First-principles data

formula & space group & theory & result \\
\hline
ordered AgTa$_{0.5}$Nb$_{0.5}$O$_3$ & P2$_1$/c & at 0 K, the Pockels tensor & largest linear electro-optic coefficient at constant strain 0.00 pm/V; maximum clamped EO figure of merit n³r/ε$_r$ (ε$_r$ in the field direction) 0.00 pm/V; maximum clamped electro-optic figure of merit n³r 0.0 pm/V \\
Tl3NbO4 & P63 & at 0 K, r²SCAN & largest linear electro-optic coefficient at constant strain 14.62 pm/V; maximum clamped electro-optic figure of merit n³r 140.0 pm/V; maximum clamped EO figure of merit n³r/ε$_r$ (ε$_r$ in the field direction) 6.03 pm/V \\
double perovskite AlLiNa$_2$H$_6$ & - & at 0 K, the Pockels tensor & largest linear electro-optic coefficient at constant strain 0.00 pm/V; maximum clamped EO figure of merit n³r/ε$_r$ (ε$_r$ in the field direction) 0.00 pm/V; maximum clamped electro-optic figure of merit n³r 0.0 pm/V \\
silver tetraiodomercurate (Ag$_2$HgI$_4$) & P-42m & at 0 K, r²SCAN+rVV10 & largest linear electro-optic coefficient at constant strain 13.05 pm/V; highest clamped EO figure of merit n³r 155.0 pm/V; constant-strain n³r normalised by the permittivity along the field for the most favourable direction 17.32 pm/V \\